At the r²SCAN with HSE06 band edges level, a Mn3Co/a-SiO2 stack (remark: a learned potential made the glass; doubtful) shows a p-SBH of 4.932 eV.
At the r²SCAN+rVV10 with HSE06 band edges level, nickel monoaluminide (110) on top of strontium orthotitanate (001) (remark: this method failed a lab check: a barrier's change between two metals on one substrate) shows an n-SBH of 0.21 eV and a p-SBH of 3.32 eV.
According to r²SCAN+rVV10, Pm-3n W(100) on Fm-3m HfN(100) has a W_sep of 3.40 J/m2, a closest atomic contact across the interface of 2.30 angstrom and an interfacial contact potential of 2.92 eV.
At the r2SCAN level, palladium monotelluride on top of germanium (001) shows a γ_int of 0.57 J/m2.